Calculated properties

Q: What does TASK on r2SCAN geometries give for F-substituted beta-Ga₂O₃ (C2/m, O-site fraction 1.67%, dopant concentration 9.5×10²⁰ cm⁻³) (periodic supercell, dopant charge state q = 0, site next to 3 Ga (1 on tetrahedral sites), undoped r2SCAN cell parameters, site point group m, SOC not included) (remark: not checked against measurements; another form is close in energy, and other methods may prefer it)?
A: The zone-folding-corrected Fermi velocity ratio v_F(doped)/v_F(undoped band) is 1, the spectral weight of the unfolded band at the Fermi surface is 99 %, the relative F weight in the band's Fermi-surface states is 0.7 % and the projected weight of the undoped band on the atom to be replaced, at the Fermi surface is 0.8 %.

Q: What does ωB97M-V/SMD//B3LYP-D4 give for the first transition state in the aqueous oxidation of the Ge-Si bond of GeH3-SiH3 (a cluster model of SiGe) by HO2⁻ (3 further explicit waters, etchant at 1 mol/L, multistep oxidation; at this point: Si-O forms)?
A: The Wiberg index of the scissile Ge–Si bond to the leaving group is 0.99, the intrinsic atomic orbital partial charge on the central germanium atom is 0.21 e and the charge of the departing Si atom in the intrinsic atomic orbital basis is 0.48 e.

Task: estimate the rev-vdW-DF2 result for RuH₂* on Al-terminated RuAl(100).
Answer: q_Bader(ads) -2.28 e, adsorption-induced work function change at a coverage of one adsorbate per 1.07 nm² 0.44 eV and maximum harmonic vibrational wavenumber of the adsorbate 1640 cm⁻¹

Q: What does DFT-r2SCAN give for an O atom (bonded to 2 In, 1 Ga and 1 Zn; 3.53 Å from the defect) at an O vacancy holding one H (charge -1; as H on metal; the missing O was bonded to 2 In and 2 Ga; nearest metals Ga at 2.0 Å, In at 2.1 Å, In at 2.2 Å, Ga at 2.2 Å and In at 3.5 Å) in amorphous 3:2:1 indium-gallium-zinc oxide (remark: such values missed their lab check; a learned potential made the glass; metals trap two of the electrons, and in HSE06 such forms are almost never as stable as charge +1; the sign means little, as η is near 1)?
A: The ¹⁷O QCC (C_Q) is 2.26 MHz and the asymmetry η_Q of the quadrupole coupling tensor is 0.97.

Q: What does ωB97M(2)//PBE0-D3(BJ) give for the gas-phase reaction ZnH(OtBu) → ZnH(OH) + Me2C=CH2 (remark: not checked against measurements)?
A: The reaction enthalpy at 298 K is 60.9 kJ mol⁻¹.

Task: estimate the LAK result for O_i in an a-HfO₂ stack with TaN(001) electrodes on both sides (at interface 1, 6.6 Å from the electrode's outer plane, in amorphous HfO₂, 8.0×10¹³ per cm²) (remark: one site in one model; the defect moves or rebonds away from this site).
Answer: number of electrons donated to the metal gate by the defect, Bader partitioning -0.49 and net atomic charge of O from Bader analysis -1.35 e

Q: What does spin-polarized r2SCAN+rVV10 on geometries relaxed without spin give for a shorted capacitor of tetragonal (P4mm) PbTiO3 (001) between Ir-ended IrAl(001) electrodes (17 cation planes thick, ending in PbO, CsCl-type IrAl strained to fit the film, abrupt single-domain model) (remark: the same calculation in HSE06 missed its lab check; the electrode is strained by up to 8.3%; sensitive to the k-mesh)?
A: The conduction-band offset from the electrode Fermi level (P away from the interface) is 0.82 eV, the E_C − E_F at the interface that the polarisation points towards is 0.82 eV, the Φ_p (P pointing away from the interface) is 1.22 eV and the hole Schottky barrier height with polarization pointing toward the interface is 1.21 eV.

Q: What does HSE06+rVV10 on r2SCAN+rVV10 geometries give for Mn single atom + 21.8° 5/7 tilt GB (N-N bonds) in free-standing h-BN monolayer (remark: not checked against measurements)?
A: The penetration barrier through the sheet from the most stable site is 1.87 eV.

Q: What does optB88-vdW//rev-vdW-DF2 give for the reaction Ni(tmeda)Cl2* + H* → Ni(tmeda)Cl* + HCl* on Al/Ni-terminated NiAl(110) (tmeda: tetramethylethylenediamine) (remark: this method puts whole depositions too far uphill)?
A: The ΔE_rxn (species adsorbed separately) is 0.18 eV.

Q: What does DFT-PBEsol give for planar-constrained hexagonal h-GaN with 25% of the cations replaced by Lu (fully relaxed, single Ga₃₆Lu₁₂N₄₈ SQS) (remark: not checked against measurements)?
A: The lattice constant a is 3.461 Å and the unit-cell parameter c is 4.674 Å.

Q: What does r2SCAN ΔSCF on HSE06 geometries give for the mean line of the regular Ge atoms inside the Ge in a stack of HfO₂/Ge(001) interface (remark: one small model of the interface)?
A: The difference of the Ge 2p binding energy from that of gaseous GeH4 (the solid's counted from the valence band maximum of Ge, and the gas's from the vacuum level) is -7.42 eV.

Task: estimate the vdW-DF2 result for AlMe2Cl adsorbed on bare NiSi(010), in the setting Pnma, whose b is the shortest axis (undissociated, 0.89 molecules/nm²) (remark: the thin slab distorts; the surface is metastable, as it has a lower form; at best metastable, as a reacted form is lower in r2SCAN+rVV10).
Answer: min. d(Al–Ni), adsorbate Al to surface Ni 2.54 Å

Q: What does LAK on r2SCAN geometries give for a Zn atom (neighbours O at 1.96, 1.97, 1.98 and 2.05 Å; H at 1.84 Å; nearest metal Zn at 2.89 Å; 1.84 Å from the defect) at interstitial H (charge 0; as H on metal; nearest metals Zn at 1.8 Å, Zn at 1.8 Å, Zn at 2.7 Å, Zn at 2.9 Å and Zn at 2.9 Å) in amorphous Ga-Zn oxide (Ga:Zn = 1:5) (remark: a learned potential made the glass; the isotropic part lacks core polarization; this form is never the stable one in HSE06)?
A: The zinc-67 isotropic hyperfine constant is -41.7 MHz, the ⁶⁷Zn hyperfine coupling A_xx (smallest-magnitude principal value) is -25.4 MHz, the ⁶⁷Zn hyperfine tensor eigenvalue of second-largest magnitude is -48.8 MHz and the largest-magnitude ⁶⁷Zn A-tensor principal component is -50.9 MHz.

Task: estimate the HSE06 on r2SCAN geometries result for an O atom (bonded to 1 In, 1 Ga and 1 Zn at 2.01 to 2.12 Å) in a-InGaZnO₄ model prepared by cooling at 270 K/ps (pristine, quenched model 3) (remark: such values missed their lab check; a learned potential made the glass).
Answer: ¹⁷O QCC (C_Q) 3.28 MHz

Q: What does detailed balance with unit sticking on r2SCAN+rVV10//rev-vdW-DF2 give for Ir(C2H4)2Cp adsorbed on Si-terminated IrSi(011) (axes b < a < c) (remark: the same calculation in rev-vdW-DF2 missed its lab check on binding energies; an adsorbed state has a lower form, perhaps behind a barrier)?
A: The log10 k_des (s⁻¹) at 200 °C is 4.3, the log10 k_des (s⁻¹) at 300 °C is 6.7 and the log10 k_des (s⁻¹) at 400 °C is 8.3.

Q: What does DD-PBE0 on HSE06 geometries give for a nearest-neighbor Crᵢ–Al_Si pair in diamond cubic Si (Fd3̄m, No. 227) (charge +1, spin 2, about Cs symmetry, nucleus: Si with 4 Si at 2.33 to 2.41 Å and 1 Cr at 2.55 Å, 2.55 Å from the atom with the most spin) (remark: the isotropic part lacks core polarization)?
A: The isotropic hyperfine constant a(²⁹Si) is 8.02 MHz and the ²⁹Si anisotropic hyperfine parameter b (with A∥ = a + 2b) is 0.83 MHz.